Simulation summary

Crystal & Space group & Case & Functional & Result \\
\hline
orthorhombic Ni$_{2}$Te & Cmcm, #63 & - & rVV10 & theoretical energy band gap 0.00 eV \\
hexagonal LiBaAs & P$\bar{6}$m2, #187 & - & HSE06@PBE & theoretical lowest direct bandgap 1.231 eV \\
trigonal ScAl$_{3}$N$_{4}$ & P3m1, #156 & - & DD-RSH-CAM & theoretical energy band gap 5.04 eV \\
Ta2PtAl3 & R-3m & on the lattice of Ta2CoAl3 & HSE06 & theoretical energy band gap 0.00 eV \\
monoclinic AlInGa2N2As2 & Pm, #6 & +1.5% biaxial strain parallel to (001) & r²SCAN+SOC & theoretical lowest direct bandgap 0.281 eV \\
tetragonal WMo$_{2}$ & P4/nmm, #129 & - & PBEsol+DMFT & maximum PM-phase persistent d-shell moment 0.061 μB; max. instantaneous d moment 1.747 μB; quasiparticle mass enhancement 1.071 \\
tetragonal AuAlS$_{2}$ & I4/mcm, #140 & - & HSE06 & density of states within about 0.2 eV of the Fermi energy 0.064 states/eV per atom \\
rhombohedral Ca$_{2}$AsPS$_{6}$ & R3, #146 & - & rVV10 & lattice parameter a 6.589 angstrom; length of lattice vector c 19.51 angstrom; density 2.570 g/cm3; ⟨d$_{NN}$⟩ 2.276 angstrom \\